- VPtNi (Pmmm): DFT-r2SCAN density of states within about 0.2 eV of the Fermi level 0.758 states/eV per atom
- (112̄0)-oriented RuPdSi₄ surface (R3̄m), 4.0 Å thick film: DFT-PBE density of states within about 0.2 eV of the Fermi level 0.311 states/eV per atom
- Co, (111) film, about 8 Å thick, with Fe for the outermost Co: AM05 density of states within about 0.2 eV of the Fermi level 1.281 states/eV per atom, spin polarisation near the Fermi level -50.71 %, largest spin moment on one atom 2.397 μB
- (1 0 0)-oriented HfNi₂Si₂ surface (I4/mmm), 7.4 Å thick film: DFT-PBEsol density of states within about 0.2 eV of the Fermi level 0.821 states/eV per atom
- (0 0 1)-oriented CoNi₂Si₆ surface (Immm), 17.0 Å thick film: DFT-PBEsol density of states within about 0.2 eV of the Fermi level 0.163 states/eV per atom
- ordered Sn₀.₂₅Ge₀.₇₅ (R3m): r2SCAN+rVV10 density of states within about 0.2 eV of the Fermi level 0.036 states/eV per atom
- (1 1 0)-oriented FeCoPt₂ surface (Pmmm), 6.6 Å thick film: DFT-PBE (remark: doubtful) density of states within about 0.2 eV of the Fermi level 1.010 states/eV per atom, spin polarisation near the Fermi level -62.52 %, largest spin moment on one atom 3.133 μB
- hexagonal Ag₂O (P3̄m1): DFT (LDA) density of states within about 0.2 eV of the Fermi level 0.611 states/eV per atom, mean Fermi velocity 3.956 10⁵ m/s
- B20 NiSi: DFT-r2SCAN density of states within about 0.2 eV of the Fermi level 0.309 states/eV per atom
- TiNiSi₄ (R3̄m): RPBE density of states within about 0.2 eV of the Fermi level 0.361 states/eV per atom
- SbGaSe₂Te (R3m): DFT (LDA) density of states within about 0.2 eV of the Fermi level 0.173 states/eV per atom
- Ni2Cu3 (I4/mmm), (110) surface, 3.5 Å film: DFT-PBE density of states within about 0.2 eV of the Fermi level 1.185 states/eV per atom, spin polarisation near the Fermi level -67.41 %, largest spin moment on one atom 0.502 μB